First-principles data

RPBE at r2SCAN's lattice gives a complex of a Be-on-Al substitution and an O-on-N substitution in wurtzite aluminium nitride (space group P6_3mc, #186) (Cs-symmetric defect, net charge 0) a mean distance from Be to 3 N neighbours (for the defect's Be) of 1.720 Å and a mean distance from O to 3 Al neighbours (for the defect's O) of 1.866 Å.